When ordered Sn0.5Si0.5O2 in No. 31 (ε_biax = -0.75% in the (100) plane) is calculated with PBEsol, the minimum optical phonon frequency ω_min at the Γ point (imaginary modes negative) is 125.7 1/cm, the average ε_∞ is 4.047 and the orientationally averaged refractive index in the long-wavelength limit is 2.012.
When YSc2Al3N6 in Amm2 is calculated with PET-OMAD-S+D3(BJ) (machine-learned potential) (remark: without LO-TO splitting), the highest optical phonon frequency at Γ is 726 1/cm.
When Ti3SrBa2O9 in No. 65 is calculated with PBE (remark: doubtful: it includes the strain energy of another functional's geometry), the E_form is -3.1 eV atom⁻¹.
We ran PBEsol on PbSnSi in No. 156 and found that its E_form is 0.2 eV atom⁻¹.
When Hf2SnSrO6 in No. 123 is calculated with PBEsol, the E_form is -3.0 eV atom⁻¹.
We ran PBE+D3 on ordered Sn0.5Ge0.25Si0.25 in No. 115 and found that its minimum optical phonon frequency ω_min at the Γ point (imaginary modes negative) is 56.06 1/cm.
We ran PBEsol on ZnHgCdSe3 in No. 156 (remark: without LO-TO splitting) and found that its highest optical phonon frequency at Γ is 216 1/cm.
When ordered Si0.5Ge2.5N4 in No. 6 (+3% biaxial strain in (001), no Poisson relaxation) is calculated with PBE (remark: doubtful), the directional harmonic mean hole mass ⟨1/m_h*⟩⁻¹ is 1.403 m₀ and the E(ε) − E(0) is 27.98 meV per atom.
When h-boron nitride in No. 194 is calculated with LDA (VWN) (remark: doubtful), the directional harmonic mean hole mass ⟨1/m_h*⟩⁻¹ is 0.909 m₀.
When CaNiVO4 in Pmmn is calculated with PBE+U, the largest local magnetic moment (spin contribution) is 1.750 μ_B.
When Sn2Cu3Ni2Co in No. 6 (uniaxially strained by +3% along [100]) is calculated with PBEsol, the unit cell dimension a is 4.840 angstrom, the unit-cell edge length b is 4.193 angstrom, the lattice parameter c is 5.163 angstrom, the density is 9.579 g/cm³, the mean NN distance is 2.549 angstrom and the shortest Co–X distance (X in the first shell) is 2.579 angstrom.
When TiNbAl2 in P3m1 is calculated with PET-MAD-S 1.6 (machine-learned potential), the E_form is -0.1 eV atom⁻¹.
When ordered PbSe0.25Te0.75 in No. 166 (ε_biax = -1.2% in the (0001) plane) is calculated with GFN1-xTB (tight binding), the E(ε) − E(0) is 2.090 meV per atom and the ⟨σ_∥⟩ (tension positive) is -0.964 GPa.
When TiZnCdSe4 in No. 82 (ε_biax = -3% in the (001) plane) is calculated with PET-OMAD-S (machine-learned potential), the E(ε) − E(0) is 8.261 meV per atom and the ⟨σ_∥⟩ (tension positive) is -1.784 GPa.
We ran PBEsol on BiSnCu3Ag3 in No. 25 and found that its density of states within about 0.2 eV of the Fermi energy is 0.259 states/eV per atom.
When moissanite-6H (carborundum) (initial space group P63mc, form 1) is calculated with AM05, the E − E(R3m) is -0.04 meV per atom.